Calculated properties

compound, space group, system, theory, remark, result
α-cristobalite SiO2(101) with 4.9 single silanols per nm², -, "band of the symmetric B-O stretch of OH bonded to B (mixed with the Si-O stretch of O bonded to B and Si; motion of the slab's own bonds; one mode per cell) at the reacting site before the step B-O-H* + HfCl4 → B-O-HfCl3* + HCl (earlier: BCl3 binds at O-H and loses Cl as HCl, then H2O replaces the grafted group's Cl with OH, releasing HCl (twice)), 1.6 nm² cell", r²SCAN+rVV10, -, average length of the stretching bonds 1.371 angstrom; axial component of the bond's Cartesian interatomic force constant 28.6 eV/Å²
NbN, Fm-3m, "under a constant hydrostatic tension of 2 GPa, in shear on (110) along [1-10], other stresses relaxed, stress and strain counted from the hydrostatic state", RPBE, "in r2SCAN the structure is unstable, or nearly so, even before it's strained", shear component of the Cauchy stress at an imposed shear strain of 1.4% 3.32 GPa; shear component of the Cauchy stress at an imposed shear strain of 3.5% 7.72 GPa; shear component of the Cauchy stress at an imposed shear strain of 7% 14.0 GPa; shear component of the Cauchy stress at an imposed shear strain of 10.5% 18.3 GPa; shear component of the Cauchy stress at an imposed shear strain of 14% 20.2 GPa; shear component of the Cauchy stress at an imposed shear strain of 17.5% 20.6 GPa
all-amorphous HfO2-on-InGaZn4O7 stack, -, added Al atom (bonded to 4 O at 1.74 to 1.82 Å; 2.3 Å into the amorphous InGaZn4O7 from the interface) at Al on Zn's site with added H (charge +2; 3.6 Å into the amorphous InGaZn4O7 from the interface) in a stack, HSE06, one small model of the interface, Al IAO charge (ground state) 1.18 e
diamond cubic Si, -, "nearest-neighbor Al_Si–In_Si pair, total magnetic moment 0 μB for q = 0 and 1 μB for q = -1", HSE06, -, offset ΔQ of the potential energy curve minima for charge states 0 and -1 1.98 amu^½ Å; maximum atomic displacement between charge states 0 and -1 0.18 angstrom
the first transition state in the aqueous cleavage of the Ge-Si bond of Ge(SiH3)(OH)2-SiH3 (a cluster model of SiGe) by OH⁻, -, "1 further explicit water, etchant at 1 mol/L, associative path; at this point: Ge-O forms and H transfer", ωB97M-V/SMD//B3LYP-D4, -, Ge-Si WBO (bond to leaving group) 0.94; net atomic charge of the germanium centre from intrinsic atomic orbitals 0.87 e; q_IAO(leaving Si) 0.41 e; Wiberg index for the partially formed Ge-O bond 0.10
reaction [Ba(H2O)9]²⁺ + C2H6O7P2²⁻ ⇌ [Ba(C2H6O7P2)(H2O)7] + 2 H2O in aqueous solution, -, "ligand, in any protonation state: 1-hydroxyethane-1,1-diphosphonate", ωB97M-V/C-PCM//B3LYP-D4 with no outer waters, the same calculation in ωB97M-V/SMD missed its lab check, log K for binding at 25 °C 12.2
4H-SiC, P63mc, "Cl on C's site next to Ga on Si's site, 4H polytype, charge -1, spin 1/2, on the hexagonal site of C and the hexagonal site of Si, about C1 symmetry, nucleus: Cl with 2 Si at 2.15 to 2.45 Å and 1 Ga at 2.32 Å, part of the defect, 2.45 Å from the atom with the most spin", PBEsol on HSE06 geometries, -, ³⁵Cl quadrupole coupling constant -16.3 MHz; site spin magnetisation (Voronoi-cell integration) 0.018 electrons
MgSiO3 glass, -, "reaction Si-O + H2 → Si-H + H-O of one molecule with one Si-O bond, for one 1.65 Å Si–O bond chosen for a low-energy transition state, attacked Si bonded to 4 O, leaving O bonded to 1 Si and 2 Mg at 93° and 113° to that bond", PBE0-D3(BJ) on r²SCAN+rVV10 geometries, a learned potential made the glass; the highest of 2 saddles, "calculated E_g (Γ point, TS) 5.79 eV"
CO2 adsorbed on Ru/Si-terminated CsCl-type RuSi(110) precovered with 12.3 O per nm², -, 0.97 nm² cell, r²SCAN+rVV10//rev-vdW-DF2, the same calculation in rev-vdW-DF2 missed its lab check on clean surfaces; the surface itself rearranges; the layer has a lower arrangement that the search missed; the search may have missed a lower arrangement of the layer; may include a further rebuilding of the surface, adsorption energy E_ads (negative = bound) -0.30 eV; change in adsorption energy relative to the clean surface (positive = weaker binding) -0.07 eV
the reaction CH2NCH2* → CH2NCH* + H* on Al-terminated Ni2Al3(10-11), -, -, harmonic transition-state theory on rev-vdW-DF2, this method missed its lab check on barriers, "log10 of the rate constant of the forward reaction in s⁻¹ at 200 °C 6.3; log10 of the rate constant of the forward reaction in s⁻¹ at 300 °C 7.5; log10 of the rate constant of the forward reaction in s⁻¹ at 400 °C 8.3; common logarithm of the rate constant of the back reaction in s⁻¹ per site, at 300 °C and unit coverages 7.4"
alpha-Al2O3, R-3c, "C on O's site, net spin 1 μB at charge -1 and 0 μB at charge -2, in a metastable form at charge -1", HSE06, "from an extrapolated curve; such barriers missed their lab check, and real ones can be far lower", "classical activation energy for hole capture at charge -2, from the CC diagram 1.72 eV"
bare Ru(0001) surface, -, "C atom (bonded to 2 H and 2 C; one of 2 alike) of intact adsorbed BuPO3H2, adsorption density 0.63 nm⁻²", r²SCAN+rVV10, -, minimum C–H bond length 1.10 angstrom; distance from C to its farthest bonded H neighbor 1.11 angstrom; d(C–C) 1.52 angstrom; vertical distance above the highest heavy atom of the adsorbate-free surface 3.4 angstrom
monoclinic HfO2, P21/c, "Cd on Hf's site, charge 0, atom: O with 1 O at 1.49 Å and 2 Hf at 2.11 to 2.28 Å, 3.0 Å from the defect", PBEsol ΔSCF on r²SCAN geometries, "such values missed their lab check; less sure, as charge may have moved towards the hole", O 1s XPS chemical shift vs. the equivalent site in the defect-free crystal 2.49 eV; O 1s core-level binding energy shift relative to the average over O sites in the perfect crystal 2.25 eV
bixbyite Y2O3, -, "nearest-neighbor F_O–Zr_Y pair, charge -1, spin 1/2, on the Y site with 6 O at a mean 2.28 Å, about C1 symmetry, nucleus: Y with 6 O at 2.24 to 2.39 Å, 3.77 Å from the atom with the most spin", PBEsol on HSE06 geometries, -, site spin magnetisation (Voronoi-cell integration) 0.137 electrons
β-phase ZrF4(100), -, "ligand transfer F* + SiHCl(CH3)2 → H* + SiFCl(CH3)2, which hands H to a top Zr atom (originally bonded to 6 F), periodic surface cell, 1.54 nm² in area", RPBE//r²SCAN+rVV10, r2SCAN+rVV10 missed its lab check on barriers; a lower path may exist, "reaction barrier with respect to the adsorbed reactant 0.80 eV; transition state energy with respect to the separated reactants 1.20 eV; reverse barrier height referenced to the adsorbed products 0.12 eV; E_a,overall (largest rise from any state to a later one, incl. desorption) 1.20 eV"
bilayer of GaSe-type Ga2SeTe (Te-Ga-Ga-Se from the bottom) on ZrSe2 sliding from AbC AbbA to AbC BccB stacking, -, "stacking order: bottom → top, anions: uppercase, in-plane lattices: strained to match", r²SCAN+rVV10, "not checked against measurements; rough, as the gap is nearly or fully closed", "change in the vacuum-to-vacuum electric potential difference, top minus bottom -68.4 mV; 2D switchable OOP polarization (half the absolute change in dipole moment per area) 0.303 pC/m; interlayer binding energy (in AbC AbbA stacking) 16.69 meV/Å²; sliding energy barrier per cell from AbC AbbA stacking 21.43 meV per unit cell; sliding barrier per area out of AbC AbbA stacking 1.666 meV/Å^2; E_barrier for interlayer sliding out of AbC BccB stacking 8.20 meV per unit cell"
"indium zinc oxide (amorphous, 1 In per 2 Zn)", -, "O atom (bonded to 4 Zn; 3.07 Å from the defect) at interstitial H (charge +1; as a hydroxyl; nearest metals Zn at 2.4 Å, Zn at 2.5 Å, In at 2.7 Å, In at 2.7 Å and Zn at 3.0 Å)", r²SCAN, such values missed their lab check; a learned potential made the glass, NQCC C_Q for ¹⁷O -2.75 MHz; EFG tensor asymmetry 0.63
monolayer of MoS2, -, "one impact of a neutral 50 eV Ar atom, incident at 55° from the normal, on a line that passes 1.18 Å from S at the top and 1.53 Å from S at the top, slab at 0 K, at the moment of the greatest force on the projectile", r²SCAN, "not checked against measurements; one trajectory, not a mean", P.E. w.r.t. the resting slab and a non-interacting projectile 11.15 eV
"Ti(CH3)Cl3(ads) → Ti(CH2)Cl3(ads) + H(ads) on Al-terminated Al3Ti(110), CH3-precovered at 7.1 nm⁻²", -, slab area 1.4 × 10⁻¹⁴ cm² per cell, harmonic transition-state theory on RPBE//rev-vdW-DF2, "the layer has a lower arrangement that the search missed; the layer rearranges into a higher form than its reference, and a lower one may exist; the search may have missed a lower arrangement of the layer; the layer is metastable; a lower path may have been missed; may be too fast, as any rise to the separated fragments isn't counted", "log10 of the reactive sticking coefficient at 300 °C, neglecting site blocking by the layer -34.9"
polar orthorhombic (Pca21) Hf0.5Zr0.5O2 with N on 3.12% of the anion sites and compensating vacancies on 1.56% of the O sites, -, "clamped to the polar phase's (111) plane at +2% biaxial strain, in its own lowest orientation, one quasi-random Hf16Zr16O61N2 cell", HSE06 on r²SCAN+rVV10 geometries, not checked against measurements, "HOMO energy relative to the polar Pca2_1 film, anion-aligned 0.00 eV; ΔE_CBM vs polar Pca21 film (anion alignment) 0.00 eV"
(111)-oriented copper with 9.1 × 10¹⁴ nitrogen atoms/cm² added to its bare surface, -, "recoil ejection of N from the surface, outward normal impulse on an outermost nitrogen atom bound to the surface via 3 copper neighbors, recoil energy 5.748 eV, one trajectory in a 0.66 nm² simulation cell at 0 K", r²SCAN molecular dynamics, -, restoring force on N at 6.23 fs 4.49 eV/Å; restoring force on N at 13.92 fs 3.51 eV/Å; restoring force on N at 24.81 fs 1.91 eV/Å; restoring force on N at 37.88 fs 0.91 eV/Å; restoring force on N at 60.34 fs 0.20 eV/Å; restoring force on N at 88.41 fs 0.07 eV/Å
β-Si3N4(0001) surface terminated with 6.0 OH and 6.0 NH per nm², -, "band of the symmetric C-H stretch of CH3 bonded to Si (3 modes per cell) at the reacting site after the step O-H* + SiMe3(NMe2) → O-SiMe3* + HNMe2, computational cell 1.5 nm² in area", rev-vdW-DF2, the product may have lower forms, average length of the stretching bonds 1.103 angstrom
Ba-substituted perovskite SrTiO3 (4 Ba on Sr sites per 8 formula units), -, "one quasi-random cell, (110) film clamped to the lattice of SrRuO3, space group Ama2, pseudocubic axes a ≤ b", r²SCAN+rVV10, not checked against measurements; functionals give different space groups; for one orientation of the dopants; omits the quantum motion that keeps real SrTiO3 non-polar; includes local shifts around the defects, avg. Ti polar shift ∥ a 0.082 angstrom; b component of the average Ti polar displacement 0.082 angstrom; avg. Ti polar shift ∥ c 0.000 angstrom
"gallium zinc oxide (amorphous, 1 Ga per 1 Zn)", -, "O atom (bonded to 2 Ga and 1 Zn; 2.28 Å from the defect) at an O vacancy (charge +2; the missing O was bonded to 1 Ga and 2 Zn; nearest metals Zn at 1.9 Å, Ga at 2.4 Å, Zn at 2.4 Å, Ga at 2.7 Å and Zn at 2.8 Å)", HSE06 on r²SCAN geometries, such values missed their lab check; a learned potential made the glass, NQCC C_Q for ¹⁷O -5.36 MHz